When a complex of Mg at the Si position and F at the O position in quartz (SiO2) [P3_221] (charge -1, atom: F with 1 Si at 1.61 Å and 1 Mg at 2.04 Å, part of the defect) is calculated with PBEsol ΔSCF on r²SCAN geometries (remark: such values missed their lab check, which had only other elements), the F 1s core-level shift with respect to F_O in the +1 charge state is -3.20 eV.

When an O atom (bonded to 1 In, 1 Ga and 1 Zn; 3.79 Å from the defect) at an O vacancy (charge 0; the missing O was bonded to 1 In, 1 Ga and 1 Zn; nearest metals Zn at 2.2 Å, In at 2.2 Å, Ga at 2.6 Å, Zn at 3.2 Å and Zn at 3.3 Å) in reduced-density amorphous InGaZnO4 (ρ = 5.53 g cm⁻³) is calculated with LAK on r²SCAN geometries (remark: such values missed their lab check; a learned potential made the glass; it may ionize in a larger cell; the sign means little, as η is near 1), the ¹⁷O quadrupolar coupling constant C_Q is -4.39 MHz.

We ran transition-state theory on HSE06-D3(BJ)//r²SCAN+rVV10 on the reaction [C6H6N]* + HfCl4 → Cl* + [C6H6N]HfCl3 at a full inhibitor layer of aniline (bound by aniline + OH* → C6H6N* + H2O; 4.5 per nm²) on amorphous Al2O3 with 7.2 OH/nm² (surface cell area 1.11 nm², p = 10 Pa) (remark: not checked against measurements; from a constrained structure, not a true saddle; one patch of a glass that a learned potential made; the constraint may raise the top; the slab has a lower form; the true top may be higher; with estimated vibrations) and found that its Arrhenius activation energy at 250 °C, relative to the adsorbed state is 2.17 eV, its log10[k(250 °C)/s⁻¹] for the adsorbed precursor state reacting is -8.4 and its log10 of the fraction of impinging molecules that react at 250 °C is -21.7.

When the reaction HCl* + O* → OH* + Cl* on Al/Sc-terminated Al3Sc(111) is calculated with harmonic transition-state theory on optB88-vdW//rev-vdW-DF2 (remark: the same calculation in rev-vdW-DF2 missed its lab check on barriers), the log10 of the forward rate constant in site⁻¹ s⁻¹ at 200 °C and unit coverages is 9.9, the log10 of the forward rate constant in site⁻¹ s⁻¹ at 300 °C and unit coverages is 10.1, the log10 of the forward rate constant in site⁻¹ s⁻¹ at 400 °C and unit coverages is 10.2 and the base-10 logarithm of the per-site reverse rate constant in s⁻¹ at 300 °C and unit coverages is 6.5.